First-principles data

Crystal  Case  Theory  Remark  ΔBE(O 1s) vs. gas-phase H2O (reference O bonded to 2 H) [eV]
α-cristobalite SiO2(101) surface with 4.9 single silanol groups per nm²  O atom (in C10H26MoN3O; bonded to H and Mo; accepting 2 H bonds from O, donating an H bond to O) of the adsorbed product of the step O-Mo(NtBu)2(NMe2)* + H2O → O-Mo(NtBu)(NHtBu)(NMe2)(OH)* (earlier: Mo(NtBu)2(NMe2)2 binds at O-H and loses NMe2 as HNMe2), coverage 0.61 per nm²  HSE06 ΔSCF on r2SCAN+rVV10 geometries  not checked against measurements; the product may have lower forms  -3.47